HSE run on 4H-SiC (space group P63mc, #186), substitutional Ti impurity at the Si site next to a C vacancy (Ti_Si–V_C), 4H polytype, charge +1, spin 1/2, on the hexagonal site of C and the quasi-cubic site of Si, about Cs symmetry, nucleus: C with 4 Si at 1.87 to 1.93 Å, 2.87 Å from the atom with the most spin finished: A_iso(¹³C) = 37.3 MHz, anisotropic ¹³C HFC A_aniso (A∥ = A_iso + 2A_aniso) = 6.37 MHz, spin density integrated over the atom's Voronoi cell = 0.065 electrons, net s-electron spin within the atom's projector augmented-wave sphere = 0.006 electrons, p-orbital spin population in the atom's PAW sphere = 0.033 electrons